crystal, space group, functional, total magnetic moment per atom [μ_B/atom]
YCoIrB2, F222, PBE, 0.0